Simulation summary

Ba2Hf3O9Pb (P4/mmm) was studied in HSE06@PBE, where its calculated band gap equals 4.8 eV.
Within DFT-PBE, InSe3Zr2 (P-3m1) is found to have a calculated band gap of 0.0 eV.
beta-Ge3N4 (P63/m) (+2.4% biaxial strain in the (0001) plane) was studied in MS2, where its calculated band gap equals 1.5 eV.
Within DFT-HSE06, BaFe2TiO6 (R3) is found to have a calculated band gap of 3.1 eV.